Computed values

1. HfSeTe [P3m1]: r2SCAN+rVV10 transport spin polarization (negative if minority spins dominate) 0.00 %, root-mean-square Fermi speed ⟨v_F²⟩^(1/2) 2.26 10⁵ m/s, minimum plasma frequency over all directions 0.12 eV, plasma energy along the a direction 0.36 eV, plasma frequency ω_p along b 0.36 eV, plasma frequency along the c axis 0.12 eV
2. Y5InSe4 [I4/m]: r2SCAN+rVV10 transport spin polarization (negative if minority spins dominate) 0.00 %, root-mean-square Fermi speed ⟨v_F²⟩^(1/2) 6.27 10⁵ m/s, minimum plasma frequency over all directions 3.40 eV, ρλ product 23.9 10⁻¹⁶ Ω m², resistivity × electron MFP, best axis 19.5 10⁻¹⁶ Ω m², resistivity scaling figure of merit ρ_0 × λ (worst axis) 26.8 10⁻¹⁶ Ω m²
3. Bi2Li2Sr [P4/nmm]: r2SCAN+rVV10 transport spin polarization (negative if minority spins dominate) 0.00 %, root-mean-square Fermi speed ⟨v_F²⟩^(1/2) 9.68 10⁵ m/s, minimum plasma frequency over all directions 0.80 eV, ρλ product 24.8 10⁻¹⁶ Ω m², resistivity × electron MFP, best axis 16.9 10⁻¹⁶ Ω m², resistivity scaling figure of merit ρ_0 × λ (worst axis) 418.3 10⁻¹⁶ Ω m²
4. BW2 [I4/mcm]: DFT (r2SCAN) transport spin polarization (negative if minority spins dominate) 0.00 %, minimum plasma frequency over all directions 5.87 eV, largest principal value of the plasma frequency tensor 6.36 eV, ρλ product 8.6 10⁻¹⁶ Ω m², resistivity × electron MFP, best axis 7.8 10⁻¹⁶ Ω m², resistivity scaling figure of merit ρ_0 × λ (worst axis) 9.1 10⁻¹⁶ Ω m²
5. TiNiSi-type AlPdY: DFT (r2SCAN) transport spin polarization (negative if minority spins dominate) 0.00 %, minimum plasma frequency over all directions 2.77 eV, largest principal value of the plasma frequency tensor 3.93 eV, ρλ product 19.8 10⁻¹⁶ Ω m², resistivity × electron MFP, best axis 16.7 10⁻¹⁶ Ω m², resistivity scaling figure of merit ρ_0 × λ (worst axis) 26.2 10⁻¹⁶ Ω m²
6. 413 MAX phase AlN3Ti4: DFT (r2SCAN) transport spin polarization (negative if minority spins dominate) 0.00 %, minimum plasma frequency over all directions 1.66 eV, largest principal value of the plasma frequency tensor 1.79 eV, ρλ product 53.8 10⁻¹⁶ Ω m², resistivity × electron MFP, best axis 50.9 10⁻¹⁶ Ω m², resistivity scaling figure of merit ρ_0 × λ (worst axis) 55.4 10⁻¹⁶ Ω m²
7. B2 LiMg [Pm-3m]: r2SCAN+rVV10 transport spin polarization (negative if minority spins dominate) 0.00 %, root-mean-square Fermi speed ⟨v_F²⟩^(1/2) 10.26 10⁵ m/s, minimum plasma frequency over all directions 7.28 eV, ρλ product 9.8 10⁻¹⁶ Ω m², resistivity × electron MFP, best axis 9.8 10⁻¹⁶ Ω m², resistivity scaling figure of merit ρ_0 × λ (worst axis) 9.8 10⁻¹⁶ Ω m²
8. GaMg2Pt2 [C2/c]: DFT (r2SCAN) transport spin polarization (negative if minority spins dominate) 0.00 %, minimum plasma frequency over all directions 3.05 eV, largest principal value of the plasma frequency tensor 5.29 eV, ρλ product 24.4 10⁻¹⁶ Ω m², resistivity × electron MFP, best axis 15.1 10⁻¹⁶ Ω m², resistivity scaling figure of merit ρ_0 × λ (worst axis) 36.0 10⁻¹⁶ Ω m²
9. AuNSr2 [Cmcm]: DFT (r2SCAN) transport spin polarization (negative if minority spins dominate) 0.00 %, minimum plasma frequency over all directions 0.40 eV, largest principal value of the plasma frequency tensor 1.08 eV, ρλ product 235.4 10⁻¹⁶ Ω m², resistivity × electron MFP, best axis 156.2 10⁻¹⁶ Ω m², resistivity scaling figure of merit ρ_0 × λ (worst axis) 768.7 10⁻¹⁶ Ω m²
10. As3Sb4 [R-3m]: r2SCAN+rVV10 transport spin polarization (negative if minority spins dominate) 0.00 %, root-mean-square Fermi speed ⟨v_F²⟩^(1/2) 6.81 10⁵ m/s, minimum plasma frequency over all directions 2.01 eV, ρλ product 83.7 10⁻¹⁶ Ω m², resistivity × electron MFP, best axis 75.2 10⁻¹⁶ Ω m², resistivity scaling figure of merit ρ_0 × λ (worst axis) 88.8 10⁻¹⁶ Ω m²
11. NaTc3As2 [C2/m]: DFT (r2SCAN) transport spin polarization (negative if minority spins dominate) 0.00 %, minimum plasma frequency over all directions 1.27 eV, largest principal value of the plasma frequency tensor 4.37 eV, ρλ product 19.6 10⁻¹⁶ Ω m², resistivity × electron MFP, best axis 11.1 10⁻¹⁶ Ω m², resistivity scaling figure of merit ρ_0 × λ (worst axis) 99.8 10⁻¹⁶ Ω m²
12. rock-salt TeY [Fm-3m]: r2SCAN+rVV10 transport spin polarization (negative if minority spins dominate) 0.00 %, root-mean-square Fermi speed ⟨v_F²⟩^(1/2) 8.28 10⁵ m/s, minimum plasma frequency over all directions 5.93 eV, ρλ product 12.0 10⁻¹⁶ Ω m², resistivity × electron MFP, best axis 12.0 10⁻¹⁶ Ω m², resistivity scaling figure of merit ρ_0 × λ (worst axis) 12.0 10⁻¹⁶ Ω m²
13. Be2Ni [Fddd]: DFT (r2SCAN) transport spin polarization (negative if minority spins dominate) 0.00 %, minimum plasma frequency over all directions 3.51 eV, largest principal value of the plasma frequency tensor 5.73 eV, ρλ product 12.6 10⁻¹⁶ Ω m², resistivity × electron MFP, best axis 9.7 10⁻¹⁶ Ω m², resistivity scaling figure of merit ρ_0 × λ (worst axis) 22.3 10⁻¹⁶ Ω m²
14. C3Ga2Ti5 [R-3m]: DFT (r2SCAN) transport spin polarization (negative if minority spins dominate) 0.00 %, minimum plasma frequency over all directions 1.33 eV, largest principal value of the plasma frequency tensor 4.20 eV, ρλ product 18.9 10⁻¹⁶ Ω m², resistivity × electron MFP, best axis 13.5 10⁻¹⁶ Ω m², resistivity scaling figure of merit ρ_0 × λ (worst axis) 101.9 10⁻¹⁶ Ω m²
15. Sc5GaS4 [I4/m]: DFT (r2SCAN) transport spin polarization (negative if minority spins dominate) 0.00 %, minimum plasma frequency over all directions 3.57 eV, largest principal value of the plasma frequency tensor 4.25 eV, ρλ product 19.2 10⁻¹⁶ Ω m², resistivity × electron MFP, best axis 15.7 10⁻¹⁶ Ω m², resistivity scaling figure of merit ρ_0 × λ (worst axis) 21.6 10⁻¹⁶ Ω m²
16. Cu3In [P63/mmc]: DFT (r2SCAN) transport spin polarization (negative if minority spins dominate) 0.00 %, minimum plasma frequency over all directions 7.96 eV, largest principal value of the plasma frequency tensor 8.36 eV, ρλ product 8.3 10⁻¹⁶ Ω m², resistivity × electron MFP, best axis 7.7 10⁻¹⁶ Ω m², resistivity scaling figure of merit ρ_0 × λ (worst axis) 8.7 10⁻¹⁶ Ω m²
17. Mo2CoB2 [Immm]: DFT (r2SCAN) transport spin polarization (negative if minority spins dominate) 0.00 %, minimum plasma frequency over all directions 3.67 eV, largest principal value of the plasma frequency tensor 4.68 eV, ρλ product 10.8 10⁻¹⁶ Ω m², resistivity × electron MFP, best axis 9.0 10⁻¹⁶ Ω m², resistivity scaling figure of merit ρ_0 × λ (worst axis) 13.9 10⁻¹⁶ Ω m²
18. A15 SnTa3: DFT (r2SCAN) transport spin polarization (negative if minority spins dominate) 0.00 %, minimum plasma frequency over all directions 3.92 eV, largest principal value of the plasma frequency tensor 3.92 eV, ρλ product 10.9 10⁻¹⁶ Ω m², resistivity × electron MFP, best axis 10.9 10⁻¹⁶ Ω m², resistivity scaling figure of merit ρ_0 × λ (worst axis) 10.9 10⁻¹⁶ Ω m²
19. Hg3Sr4Tl [I4/mmm]: DFT (r2SCAN) transport spin polarization (negative if minority spins dominate) 0.00 %, minimum plasma frequency over all directions 4.16 eV, largest principal value of the plasma frequency tensor 4.30 eV, ρλ product 18.6 10⁻¹⁶ Ω m², resistivity × electron MFP, best axis 17.4 10⁻¹⁶ Ω m², resistivity scaling figure of merit ρ_0 × λ (worst axis) 21.5 10⁻¹⁶ Ω m²
20. Be4ReV [F-43m]: DFT (r2SCAN) transport spin polarization (negative if minority spins dominate) 0.00 %, minimum plasma frequency over all directions 1.92 eV, largest principal value of the plasma frequency tensor 1.92 eV, ρλ product 54.7 10⁻¹⁶ Ω m², resistivity × electron MFP, best axis 54.7 10⁻¹⁶ Ω m², resistivity scaling figure of merit ρ_0 × λ (worst axis) 54.7 10⁻¹⁶ Ω m²
21. SZr [P4/nmm]: DFT (r2SCAN) transport spin polarization (negative if minority spins dominate) 0.00 %, minimum plasma frequency over all directions 2.68 eV, largest principal value of the plasma frequency tensor 6.96 eV, ρλ product 9.6 10⁻¹⁶ Ω m², resistivity × electron MFP, best axis 7.2 10⁻¹⁶ Ω m², resistivity scaling figure of merit ρ_0 × λ (worst axis) 28.4 10⁻¹⁶ Ω m²
22. HfTe2 [P-3m1]: DFT (r2SCAN) transport spin polarization (negative if minority spins dominate) 0.00 %, minimum plasma frequency over all directions 0.91 eV, largest principal value of the plasma frequency tensor 2.10 eV, ρλ product 73.0 10⁻¹⁶ Ω m², resistivity × electron MFP, best axis 55.0 10⁻¹⁶ Ω m², resistivity scaling figure of merit ρ_0 × λ (worst axis) 210.2 10⁻¹⁶ Ω m²
23. Pd4Au3Ga [I4/mmm]: r2SCAN+rVV10 transport spin polarization (negative if minority spins dominate) 0.00 %, root-mean-square Fermi speed ⟨v_F²⟩^(1/2) 7.86 10⁵ m/s, minimum plasma frequency over all directions 4.05 eV, ρλ product 24.3 10⁻¹⁶ Ω m², resistivity × electron MFP, best axis 23.5 10⁻¹⁶ Ω m², resistivity scaling figure of merit ρ_0 × λ (worst axis) 24.7 10⁻¹⁶ Ω m²
24. Li2CoIn8 [P4/mmm]: DFT (r2SCAN) transport spin polarization (negative if minority spins dominate) 0.00 %, minimum plasma frequency over all directions 3.67 eV, largest principal value of the plasma frequency tensor 5.08 eV, ρλ product 17.2 10⁻¹⁶ Ω m², resistivity × electron MFP, best axis 14.6 10⁻¹⁶ Ω m², resistivity scaling figure of merit ρ_0 × λ (worst axis) 26.3 10⁻¹⁶ Ω m²